Computed values

HSE06+D3 gives SnGeI4 [P21] an average volume per atom of 37.4 Å3/atom.
r2SCAN+rVV10 predicts that potassium tetrabromoplatinate(II) [P4/mmm] has a theoretical density of 4.33 g/cc, an E_compound − E_competing phases of 34 meV per atom and a cohesive energy of the solid of 3.25 eV/atom.
r²SCAN predicts that CaAlSnN3 [R3m] has an average volume per atom of 12.3 Å3/atom.
r²SCAN predicts that Zr3Fe8Cd [R3m] has a theoretical density of 7.83 g/cc, an E_compound − E_competing phases of 39 meV per atom, a cohesive energy of the solid of 4.74 eV/atom and a N(E_F) of 0.77 per eV per atom.
r2SCAN+rVV10 predicts that Rb2Hf3O7 [P2/m] has a theoretical density of 6.80 g/cc, an E_compound − E_competing phases of 71 meV per atom and a cohesive energy of the solid of 6.73 eV/atom.
r²SCAN predicts that Li4Mn2CuAs3 [P63/mmc] has an electron DOS mass of 7.60 m0, a minimum directional electron effective mass of 2.46 m0, an electron effective mass in the heaviest direction of 4.47 m0, a splitting between the lowest and next conduction bands at the conduction band minimum of 0.04 eV, a valence-band DOS effective mass of 1.24 m0 and a lowest hole effective mass in any crystal direction of 0.21 m0.
r²SCAN predicts that CuSi2P3 [Imm2] has a theoretical density of 3.30 g/cc, a cohesive energy of the solid of 4.17 eV/atom and a N(E_F) of 0.048 per eV per atom.
r²SCAN predicts that KBa3Ge4 [Imm2] has an average volume per atom of 32.8 Å3/atom.